According to r²SCAN+rVV10, B-doped rocksalt Ga0.75Sc0.25N with 12.5% of the cation sites substituted (zero external stress, random alloy modelled by one Ga30Sc12B6N48 SQS) has an effective coordination number of gallium of 5.2, an average bond length of Ga of 2.086 Å, an effective coordination number of scandium of 5.7, an average bond length of Sc of 2.200 Å, an effective coordination number of boron of 2.8 and an average bond length of B of 1.463 Å.
At the r²SCAN+rVV10 level, scandium-doped zinc blende GaN, 8.33 at.% on the cation sublattice (zero external stress, random alloy modelled by one Ga44Sc4N48 SQS) shows an effective coordination number of gallium of 4.0, an average bond length of Ga of 1.949 Å, an effective coordination number of scandium of 4.0, an average bond length of Sc of 2.060 Å, an effective coordination number of nitrogen of 4.0 and an average bond length of N of 1.955 Å.
At the r²SCAN+rVV10 level, rock salt Ga0.75Sc0.25N with Gd on 8.33% of the cation sites (stress-free, one quasi-random Ga32Sc12Gd4N48 cell) shows an effective coordination number of gallium of 5.3, an average bond length of Ga of 2.115 Å, an effective coordination number of scandium of 5.8, an average bond length of Sc of 2.211 Å, an effective coordination number of gadolinium of 5.9 and an average bond length of Gd of 2.332 Å.
At the r²SCAN+rVV10 level, wurtzite Ga0.75Sc0.25N containing 2.08 at.% lutetium relative to total cations (zero external stress, random alloy modelled by one Ga35Sc12LuN48 SQS) shows an effective coordination number of gallium of 4.0, an average bond length of Ga of 1.957 Å, an effective coordination number of scandium of 4.0, an average bond length of Sc of 2.076 Å, an effective coordination number of lutetium of 4.0 and an average bond length of Lu of 2.144 Å.
According to r²SCAN+rVV10, wurtzite GaN containing 33.3 at.% scandium relative to total cations ((0001) film, 0% epitaxial strain, one Ga32Sc16N48 SQS supercell) has an effective coordination number of gallium of 4.0, an average bond length of Ga of 1.959 Å, an effective coordination number of scandium of 4.0, an average bond length of Sc of 2.077 Å, an effective coordination number of nitrogen of 3.9 and an average bond length of N of 1.991 Å.
According to r²SCAN+rVV10, rs-GaN with 12.5 cation% Ca and 12.5 cation% Hf (zero external stress, random alloy modelled by one Ga36Ca6Hf6N48 SQS) has an effective coordination number of gallium of 4.3, an average bond length of Ga of 2.027 Å, an effective coordination number of hafnium of 5.5, an average bond length of Hf of 2.183 Å, an effective coordination number of calcium of 5.7 and an average bond length of Ca of 2.413 Å.
According to r²SCAN+rVV10, wz-GaN:Mg,Sn with 25% Mg and 25% Sn as percentages of all cation sites (zero external stress, random alloy modelled by one Ga24Mg12Sn12N48 SQS) has an effective coordination number of gallium of 3.9, an average bond length of Ga of 1.958 Å, an effective coordination number of magnesium of 3.9, an average bond length of Mg of 2.062 Å, an effective coordination number of tin of 3.9 and an average bond length of Sn of 2.058 Å.
At the r²SCAN+rVV10 level, wurtzite GaN containing 50 at.% scandium relative to total cations ((0001) film, +3% epitaxial strain, one Ga24Sc24N48 SQS supercell) shows an effective coordination number of gallium of 3.9, an average bond length of Ga of 1.982 Å, an effective coordination number of scandium of 4.2, an average bond length of Sc of 2.127 Å, an effective coordination number of nitrogen of 4.0 and an average bond length of N of 2.044 Å.
According to r²SCAN+rVV10, layered hexagonal (held flat) GaN with Ca on 25% of the cation sites and Ta on 12.5% of the cation sites (stress-free, one quasi-random Ga30Ca12Ta6N48 cell) has an effective coordination number of gallium of 3.9, an average bond length of Ga of 2.005 Å, an effective coordination number of tantalum of 4.2, an average bond length of Ta of 2.004 Å, an effective coordination number of calcium of 4.8 and an average bond length of Ca of 2.291 Å.
According to r²SCAN+rVV10, wurtzite GaN with Mg on 2.08% of the cation sites and O on 2.08% of the anion sites (stress-free, one quasi-random Ga47MgN47O cell) has an effective coordination number of gallium of 4.0, an average bond length of Ga of 1.943 Å, an effective coordination number of magnesium of 4.0, an average bond length of Mg of 2.026 Å, an effective coordination number of nitrogen of 4.0 and an average bond length of N of 1.943 Å.
According to r²SCAN+rVV10, wurtzite GaN with Y on 8.33% of the cation sites ((0001) film at -1% biaxial strain, one quasi-random Ga44Y4N48 cell) has an effective coordination number of gallium of 4.0, an average bond length of Ga of 1.943 Å, an effective coordination number of yttrium of 4.0, an average bond length of Y of 2.189 Å, an effective coordination number of nitrogen of 3.9 and an average bond length of N of 1.951 Å.
At the r²SCAN+rVV10 level, layered hexagonal phase of GaN with a lanthanum cation fraction of 33.3%, constrained to stay flat (Ga32La16N48 SQS supercell, one configuration, coherent with wurtzite (0001) at 0% biaxial strain) shows an effective coordination number of gallium of 3.3, an average bond length of Ga of 1.920 Å, an effective coordination number of lanthanum of 4.1, an average bond length of La of 2.400 Å, an effective coordination number of nitrogen of 2.5 and an average bond length of N of 1.938 Å.
At the r²SCAN+rVV10 level, wurtzite GaN with Sc on 16.7% of the cation sites ((0001) film at -2% biaxial strain, one quasi-random Ga40Sc8N48 cell) shows an effective coordination number of gallium of 4.0, an average bond length of Ga of 1.935 Å, an effective coordination number of scandium of 4.0, an average bond length of Sc of 2.051 Å, an effective coordination number of nitrogen of 3.9 and an average bond length of N of 1.949 Å.
At the r²SCAN+rVV10 level, wurtzite GaN with La on 16.7% of the cation sites (stress-free, one quasi-random Ga40La8N48 cell) shows an effective coordination number of gallium of 3.9, an average bond length of Ga of 1.965 Å, an effective coordination number of lanthanum of 4.0, an average bond length of La of 2.347 Å, an effective coordination number of nitrogen of 3.5 and an average bond length of N of 1.978 Å.
At the r²SCAN+rVV10 level, wurtzite GaN containing 4.17 at.% lutetium relative to total cations (zero external stress, random alloy modelled by one Ga46Lu2N48 SQS) shows an effective coordination number of gallium of 4.0, an average bond length of Ga of 1.947 Å, an effective coordination number of lutetium of 4.0, an average bond length of Lu of 2.138 Å, an effective coordination number of nitrogen of 4.0 and an average bond length of N of 1.951 Å.
According to r²SCAN+rVV10, anatase TiO2 with 2 Ga for Ti and 1 Mo for Ti in 8 formula units (lowest arrangement found, stress-free, space group Cm) (remark: not checked against measurements) has a Ga effective coordination number of 5.9, a maximum Ga displacement from the ideal position of 0.05 Å, an average Mo bond length of 1.901 Å, a min. Mo bond length of 1.865 Å, a Mo effective coordination number of 5.9 and a maximum Mo displacement from the ideal position of 0.02 Å.
According to r²SCAN+rVV10, w-GaN with Ca at 6.25% of the metal sites and charge-balancing vacancies at 2.08% of the N sites (zero external stress, random alloy modelled by one Ga45Ca3N47 SQS) has an effective coordination number of gallium of 3.9, an average bond length of Ga of 1.943 Å, an effective coordination number of calcium of 3.6, an average bond length of Ca of 2.251 Å, an effective coordination number of nitrogen of 3.8 and an average bond length of N of 1.947 Å.
At the r²SCAN+rVV10 level, layered hexagonal phase of GaN with a scandium cation fraction of 8.33%, constrained to stay flat (Ga44Sc4N48 SQS supercell, one configuration, coherent with wurtzite (0001) at +3% biaxial strain) shows an effective coordination number of gallium of 3.4, an average bond length of Ga of 1.917 Å, an effective coordination number of scandium of 4.4, an average bond length of Sc of 2.087 Å, an effective coordination number of nitrogen of 3.4 and an average bond length of N of 1.927 Å.
At the r²SCAN+rVV10 level, planar-constrained hexagonal h-GaN with 12.5% of the cations replaced by Ca and 12.5% by Ti (zero external stress, random alloy modelled by one Ga36Ca6Ti6N48 SQS) shows an effective coordination number of gallium of 3.8, an average bond length of Ga of 1.972 Å, an effective coordination number of titanium of 4.3, an average bond length of Ti of 1.987 Å, an effective coordination number of calcium of 4.7 and an average bond length of Ca of 2.269 Å.
At the r²SCAN+rVV10 level, layered hexagonal phase of GaN with an indium cation fraction of 25%, constrained to stay flat (zero external stress, random alloy modelled by one Ga36In12N48 SQS) shows an effective coordination number of gallium of 3.5, an average bond length of Ga of 1.948 Å, an effective coordination number of indium of 4.3, an average bond length of In of 2.156 Å, an effective coordination number of nitrogen of 3.4 and an average bond length of N of 1.984 Å.
At the r²SCAN+rVV10 level, the anatase polymorph of TiO2 doped substitutionally with 1 Ga (for Ti) and interstitially with 1 Li per 16 formula units (minimum-energy configuration among those examined, symmetry C2, at zero applied stress) (remark: not checked against measurements) shows a Ga effective coordination number of 5.9, a maximum Ga displacement from the ideal position of 0.03 Å, a maximum O displacement from the ideal position of 0.06 Å, an average Li bond length of 1.877 Å, a min. Li bond length of 1.869 Å and a Li effective coordination number of 4.
According to r²SCAN+rVV10, P42/nmc-phase ZrO2 whose cation sites are 6.25% Ga and whose O sites are 1.56% vacant, the vacancies compensating the dopant (film constrained in plane to the (111) net of the polar phase, biaxially strained by +3%, own lowest-energy orientation, alloy modeled by one Zr30Ga2O63 SQS) (remark: the tetragonal cell is distorted, and is tetragonal only on average) has an effective coordination number of gallium of 4.2, an average bond length of Ga of 1.907 Å, an effective coordination number of zirconium of 6.2, an average bond length of Zr of 2.139 Å, an effective coordination number of oxygen of 3.1 and an average bond length of O of 2.122 Å.
According to r²SCAN+rVV10, layered hexagonal phase of GaN with a boron cation fraction of 20.8%, constrained to stay flat (zero external stress, random alloy modelled by one Ga38B10N48 SQS) has an effective coordination number of gallium of 3.3, an average bond length of Ga of 1.883 Å, an effective coordination number of boron of 2.9, an average bond length of B of 1.502 Å, an effective coordination number of nitrogen of 2.4 and an average bond length of N of 1.703 Å.
At the r²SCAN+rVV10 level, wz-GaN:Mg,Ge with 12.5% Mg and 12.5% Ge as percentages of all cation sites (zero external stress, random alloy modelled by one Ga36Mg6Ge6N48 SQS) shows an effective coordination number of gallium of 3.9, an average bond length of Ga of 1.942 Å, an effective coordination number of germanium of 3.9, an average bond length of Ge of 1.880 Å, an effective coordination number of magnesium of 4.0 and an average bond length of Mg of 2.036 Å.